Calculated properties

O21Ru6Sr7(0001) surface (R3), Sr termination above 3 O by r²SCAN → avg. surface energy γ_s 0.59 J/m2, mean tensile surface stress averaged over in-plane directions -0.8 N/m
FeSi-type ruthenium monosilicide(111) surface, a half-occupied layer of Ru termination above 3 Si and, on the other side, a half-occupied layer of Ru termination above Si by r²SCAN → avg. surface energy γ_s 2.47 J/m2, mean tensile surface stress averaged over in-plane directions 2.3 N/m
Ge3Nd2Zn6(11-21) surface (P-62m), a half-occupied layer of Zn termination above Ge and, on the other side, a half-occupied layer of Zn termination above 4 Zn by r²SCAN → avg. surface energy γ_s 1.09 J/m2, mean tensile surface stress averaged over in-plane directions 1.2 N/m
Hf2Ru3Sb2 (R3m), (01-15) surface, ending in Ru over Hf and Ru and, on the other side, ending in Sb over Ru by r²SCAN → avg. surface energy γ_s 2.07 J/m2, mean tensile surface stress averaged over in-plane directions 1.6 N/m
NdHO (neodymium oxyhydride) (P4/nmm), (111) surface, H2O2 termination above 4 Nd and, on the other side, Nd termination above Nd2H4O4 by r²SCAN → avg. surface energy γ_s 1.07 J/m2, mean tensile surface stress averaged over in-plane directions 0.1 N/m
Ag2CdGeTeSe3 (Cm), (111) surface, ending in Se over Ge, Se and Ag and, on the other side, ending in Ag over Se and Cd by r²SCAN+rVV10 → avg. surface energy γ_s 0.41 J/m2, mean tensile surface stress averaged over in-plane directions 0.5 N/m
B2Ir5Mg2Ti(210) surface (P4/mbm), Mg termination above TiIr3 and, on the other side, Mg termination above Ir2B2 by r²SCAN → avg. surface energy γ_s 2.42 J/m2, mean tensile surface stress averaged over in-plane directions 1.4 N/m
As2CuIn3Se2(100) surface (P-4m2), CuInAsSe termination above In2AsSe and, on the other side, In2AsSe termination above CuInAsSe by r²SCAN+rVV10 → avg. surface energy γ_s 0.67 J/m2, mean tensile surface stress averaged over in-plane directions 0.4 N/m
AsEuPt(001) surface (I41md), a half-occupied layer of Pt termination above Eu and, on the other side, a half-occupied layer of Pt termination above As by r²SCAN → avg. surface energy γ_s 1.30 J/m2, mean tensile surface stress averaged over in-plane directions 0.4 N/m
RbLi6(BO3)2F (Pnma), (010) surface, ending in Li over O and, on the other side, ending in RbF over Li by r²SCAN → avg. surface energy γ_s 0.36 J/m2, mean tensile surface stress averaged over in-plane directions 0.3 N/m
BaPdSi (P213), (111) surface, ending in Ba over Pd and, on the other side, ending in Si over 3 Pd by r²SCAN → avg. surface energy γ_s 1.01 J/m2, mean tensile surface stress averaged over in-plane directions 0.4 N/m
Ag3S2Se2Sn(001) surface (C2), a half-occupied layer of Ag termination above Se by r²SCAN+rVV10 → avg. surface energy γ_s 0.45 J/m2, mean tensile surface stress averaged over in-plane directions 0.2 N/m